1. Bi3SbTe6 (Pm), sheet, 2 layers: rev-vdW-DF2 (remark: doubtful) ionisation energy 5.13 eV
2. Zr2N2S (P63/mmc), neutral Zr interstitial, 40-atom cell: PBEsol (remark: doubtful) net μ_spin per cell 0.222 μB, largest local magnetic moment (spin contribution) 0.038 μB